Computed values

BLYP+D3(BJ) run on monoclinic In2GaAl2AsSb4 [No. 5] (remark: doubtful: it includes the strain energy of another functional's geometry) finished: excess enthalpy over a mechanical mixture of Imm2 Ga3Al2AsSb4 and Imm2 In3Al2AsSb4 = 3.441 meV atom⁻¹